- OH-terminated α-cristobalite SiO2(101), 4.9 single SiOH/nm², reaction O-WCl3(OH)* + H2O → O-WCl2(OH)2* + HCl (co-reactant's ligand exchange; following O-H* + WCl5 → O-WCl4* + HCl and then O-WCl4* + H2O → O-WCl3(OH)* + HCl; the grafted W is bonded to one O and one OH of the surface), lateral cell area of 1.63 nm²: r²SCAN+rVV10 (remark: this method missed its lab check on barriers; a higher saddle may lie on the way; a lower path may exist) activation barrier (from the adsorbed state) 1.11 eV, transition-state energy (relative to the separated reactants) -0.11 eV, reverse barrier (from the adsorbed products) 0.09 eV, overall barrier (largest rise from any state to a later one, desorption included) 1.44 eV
- otherwise clean Ge(001)-2×1 at ε∥ = −1.5%, reaction SiH2Cl* → SiHCl* + H* (decomposition of an adsorbed fragment; the group's H moves to a surface Ge atom that is three or more bonds from its site, and its Si atom bonds to a surface Ge atom that is two bonds from its site) at the two atoms of one dimer (Ge-SiH2Cl and Ge-Cl), lateral cell area of 2.48 nm²: HSE06-D3(BJ)//r²SCAN+rVV10 (remark: r2SCAN+rVV10 missed its lab check on barriers; a higher saddle may lie on the way; a lower path may exist; a state with two lone dangling bonds may have a lower, spin-polarized form; other bonds change too; the reference surface relaxed to a lower form; the surface rearranged as it relaxed) activation barrier 1.88 eV, reverse barrier 1.38 eV